{"formula": "Al at the coherent interface of Ir(111) with Ru(0001)", "case": "one solute atom per 0.77 nm², matched at 1:1 surface cells, rotated by 0°, Ru strained by 0.5% and 0.5%", "xc": "r²SCAN", "remark": "not checked against measurements; an idealized interface, with no sites tried inside the Ru; the conductor would break within itself first", "energy change on moving the solute from a substitutional site in bulk iridium to the ruthenium fracture surface (negative if bound) [eV]": 0.92}
{"formula": "perovskite SrTiO3 with 2 Er for Ti and 1 O vacancy in 8 formula units", "case": "lowest arrangement found, stress-free, space group P1, pseudocubic axes a ≤ b ≤ c", "xc": "r2SCAN+rVV10", "remark": "not checked against measurements; the cell is polar, so this may be a frozen ferroelectric's response; omits the quantum motion that keeps real SrTiO3 non-polar; includes local shifts around the defects", "ionic polarization calculated from formal charges [μC/cm2]": 12.8}